{"compound": "CuMg2AlTe4", "space_group": "Pc", "method": "r2SCAN+rVV10", "K_0 [GPa]": 47}
{"compound": "(331)-oriented Ni2MnGa surface", "space_group": "Fm-3m", "method": "r2SCAN meta-GGA", "surface formation energy [J/m2]": 1.8}
{"compound": "Sb4O4F", "space_group": "Cm", "system": "without spin polarization", "method": "r2SCAN+rVV10", "calculated smallest direct band-gap energy E_g,dir [eV]": 1.98}
{"compound": "BiTcO5", "space_group": "P-1", "method": "r2SCAN meta-GGA", "volume [Å^3/atom]": 17}
{"compound": "HfTe6", "space_group": "Cmcm", "method": "r2SCAN+D4", "ρ_calc [g/cm3]": 6.37, "energy relative to competing phases [meV/atom]": 49, "density of states at the Fermi level [per eV per atom]": 0.33}
{"compound": "TiS3", "space_group": "P2_1/m", "method": "r2SCAN+D3", "area-normalized exfoliation energy [meV Å⁻²]": 26.1, "exfoliation energy E_exf (dispersion term omitted) [meV Å⁻²]": 4.7}
{"compound": "(C3AsN3BrF7)(C3AsN3F8)3", "space_group": "P1", "method": "HSE06+D3", "calculated smallest direct band-gap energy E_g,dir [eV]": 5.19, "calculated electronic band gap E_g with SOC included [eV]": 5.09, "ρ_calc [g/cm3]": 2.55, "energy relative to competing phases [meV/atom]": 144}
{"compound": "Be2Si2C3", "space_group": "I-4m2", "method": "r2SCAN meta-GGA", "ρ_calc [g/cm3]": 2.98, "energy relative to competing phases [meV/atom]": 23, "E_coh [eV per atom]": 5.95}
{"compound": "Cs2InGaTeS3", "space_group": "Cm", "method": "r2SCAN+rVV10", "heat of formation [eV per atom]": -1.1}
{"compound": "(10-11)-oriented Nb2O3 surface", "space_group": "R-3", "method": "r2SCAN meta-GGA", "ionization potential [eV]": 4.6}
{"compound": "K3Y15Sn4Se14", "space_group": "P-1", "method": "r2SCAN meta-GGA", "ρ_calc [g/cm3]": 5.15, "energy relative to competing phases [meV/atom]": 7, "E_coh [eV per atom]": 4.93, "density of states at the Fermi level [per eV per atom]": 0.21}
{"compound": "Bi5NiPd10Te7", "space_group": "Cm", "method": "r2SCAN meta-GGA", "magnetic moment [μB per atom]": 0.0}